Computed values

amorphous SiO2 with 4.1 F per nm², etch step (*O)3SiF + H(g) → (*O)2SiHF + *O• (H• breaking the Si-O back bond, from the Si side), at a site where one Si atom starts bonded to F at 1.56, O at 1.61, O at 1.62, O at 1.63 Å, 1.45 nm² cell by rev-vdW-DF2//r²SCAN+rVV10 (remark: not checked against measurements; one patch of a glass that a learned potential made; one site of one small amorphous model; the surface is metastable, as it has a lower form) -> ΔE_ads before reaction (negative if bound) -0.09 eV, product energy with respect to the separated reactants 0.81 eV